We ran r²SCAN on monoclinic Au2La4PtRh in P2/m and found that its Im ε_inter at ħω = 3 eV is 9.6 and its Im ε_inter at ħω = 5 eV is 6.9.
We ran r²SCAN on orthorhombic Au3PtY4 in Pmm2 and found that its Im ε_inter at ħω = 0.5 eV is 70, its Im ε_inter at ħω = 0.75 eV is 56, its Im ε_inter at ħω = 1 eV is 39, its Im ε_inter at ħω = 1.25 eV is 29, its Im ε_inter at ħω = 1.5 eV is 19 and its Im ε_inter at ħω = 2 eV is 11.